First-principles data

Q: What does optB88-vdW//rev-vdW-DF2 give for the reaction SiI2N(C(CH3)(NCH3))(CH3)* → SiIN(C(CH3)(NCH3))(CH3)* + I* on Sc/Si-terminated ScSi(010) (axes c < a < b) (remark: the same calculation in rev-vdW-DF2 missed its lab check; the program warned about an electronic state; the saddle is mainly another motion than the bond's breaking)?
A: The forward activation barrier from the adsorbed reactant is 0.04 eV.

Q: What does RPBE//rev-vdW-DF2 give for the reaction SiCl4* → SiCl3* + Cl* on Si-terminated tetragonal MoSi2(112) precovered with 3.2 CH per nm² (A = 1.24 nm²) (remark: the saddle is mainly another motion than the bond's breaking; the reactant is unbound in this method, so this means little)?
A: The forward activation barrier from the adsorbed reactant is 0.58 eV.